formula; symmetry; case; experiment; theory; result
Ca7Cu16ZnO32; P-4; -; -; r2SCAN+U; calculated band gap 0.97 eV
Hf4Sn2N3; C2/m, monoclinic; -; -; r2SCAN; volume 15.6 Å³/atom
LiBaP; P63/mmc, hexagonal; (0001)-oriented surface; -; r2SCAN; surface energy 0.70 J/m2
Ti2MoTe2S4; R-3m, rhombohedral; -; -; r2SCAN+rVV10; calculated band gap 0.00 eV
TiRh3Zn2; P4/nmm, tetragonal; -; -; r2SCAN; bulk modulus 207 GPa
Li2ZnSnSe2S2; P21, monoclinic; (30-2)-oriented surface; -; r2SCAN; surface energy 0.35 J/m2
Au3Ti10N9; R-3m, rhombohedral; -; -; r2SCAN; formation energy -1.65 eV/atom
LiCa2IBr2ClF; P1; -; -; r2SCAN+rVV10; formation energy -2.49 eV/atom
Ca3MnFe12Ti16O48; Fmm2, orthorhombic; -; -; r2SCAN+U; "density 4.72 g/cm³; energy above competing phases 43 meV/atom"
Bi2O3 (bismuth oxide); Pnma, orthorhombic; -; Bi2O3 (β, tetragonal, P-421c): band gap = 2.58 eV; HSE06; calculated least direct gap 3.19 eV
SrSiO3 (strontium metasilicate); Cmcm, orthorhombic; -; SrSiO3 (hexagonal SrSiO3): density = 3.65 g/cm³ (single crystal); r2SCAN+rVV10; "density 3.69 g/cm³; energy above competing phases -44 meV/atom; cohesive energy 6.37 eV/atom"
MnRhZnSn; I-4m2, tetragonal; -; -; r2SCAN; volume 15.9 Å³/atom
PbLu15W7TcO48; P1, triclinic; -; -; r2SCANh; volume 11.9 Å³/atom
Sr8Cu4(NO4)(AsO4)7; Pm, monoclinic; -; -; r2SCAN+U; bulk modulus 66 GPa
Ag4Mg8ZnAl3Te16; P1, triclinic; -; -; r2SCAN; "density 4.53 g/cm³; energy above competing phases 33 meV/atom; cohesive energy 3.01 eV/atom; states at Fermi level 0.39 per eV per atom"
CsMgAlTe3; C2/c, monoclinic; Li substituting for Mg (Li_Mg); -; r2SCAN+rVV10, against HSE06's band edges; "dopant acceptor level above the valence-band top 0.78 eV; defect's deepest level, from the nearer band edge 0.78 eV"
Sn2SiS4; I-42d, tetragonal; -; -; r2SCAN+rVV10; formation energy -0.51 eV/atom
langasite-type Ba3Zn3(TeO6)(PO4)2; -; (10-10)-oriented surface; -; band alignment in G0W0 (on r2SCAN's bands); "ionisation energy by G0W0 at the most stable face 7.29 eV; electron affinity by G0W0 1.33 eV"
Ca3Co4Si4; I-43m; -; -; r2SCAN, from the Fermi surface; mean plasma frequency 2.25 eV
CsRb2Pd4Sn2; Fmm2, orthorhombic; -; -; r2SCAN+rVV10; volume 37.1 Å³/atom
CdIn2SnAs4; I-42m, tetragonal; -; -; HSE06+D3; volume 27.2 Å³/atom
Bi5As11O23; P1, triclinic; -; -; r2SCAN+rVV10; volume 15.5 Å³/atom
TaPt9Ga2; P-3m1, trigonal; -; -; r2SCAN; bulk modulus 253 GPa
K2Ni4CuSn3; I4/mmm, tetragonal; -; -; r2SCAN+rVV10; "density 5.35 g/cm³; energy above competing phases 116 meV/atom; cohesive energy 3.70 eV/atom; states at Fermi level 0.43 per eV per atom"
FeCo5Si2; P4/mmm, tetragonal; -; -; HSE06; calculated band gap 0.00 eV
Pb8RhTi15O39F; Cm, monoclinic; -; -; r2SCANh; "calculated band gap with spin-orbit coupling 3.13 eV; density 6.18 g/cm³; energy above competing phases 55 meV/atom"
LiCu3Zr2O6; P63/mcm, hexagonal; -; -; r2SCAN; volume 13.0 Å³/atom
Ir5Si4; P2/m, monoclinic; (210)-oriented surface; -; r2SCAN; work function 5.08 eV
Ta2C; R-3m; (0001) surface; -; r2SCAN; work function 5.01 eV
BaSr2Si3N6; P21/c, monoclinic; -; -; r2SCAN+rVV10; volume 14.1 Å³/atom
KNpO4; Cmmm; -; -; HSE06; calculated least direct gap 2.89 eV
Hg2SiTe4; I-4, tetragonal; -; -; r2SCAN+rVV10; "density 6.96 g/cm³; energy above competing phases -21 meV/atom; cohesive energy 2.48 eV/atom"